Calculations on CaZrSi2O7 (C2) with MS2 (remark: doubtful) yield a harmonic average of the effective mass of holes over crystal directions of 2.717 m_e.

With BEEF-vdW, we obtain for tetragonal MgCdZn₂Se₄ (I4̄2m) a harmonic average of the effective mass of holes over crystal directions of 0.312 m_e.

Calculations on monoclinic ThZrTiO₆ (Cm) with DFT (PBEsol) (remark: doubtful) yield a harmonic average of the effective mass of holes over crystal directions of 1.504 m_e.

Calculations on SnCd4Te5 (R3m) with DFT (r2SCAN) yield a harmonic average of the effective mass of holes over crystal directions of 0.709 m_e.

With DFT (PBEsol), we obtain for monoclinic Ga₂S₃ (Cc) (+2.25% shear, axes [001] and [010]) a harmonic average of the effective mass of holes over crystal directions of 0.658 m_e, a total energy per atom referenced to zero strain of 0.862 meV per atom and a tangential stress of 0.569 GPa.

Calculations on trigonal Mg₄Nb₂O₉ (P3) with DFT (PBEsol) yield a harmonic average of the effective mass of holes over crystal directions of 1.486 m_e and a ΔE relative to the P3̄c1 configuration of 97.37 meV per atom.

Calculations on cubic Au₂MoO₄ (Fd3̄m) with DFT (PBEsol) yield a harmonic average of the effective mass of holes over crystal directions of 2.122 m_e.

Calculations on In3Al3P2As4 (P3m1) with DFT (r2SCAN) yield a harmonic average of the effective mass of holes over crystal directions of 0.215 m_e.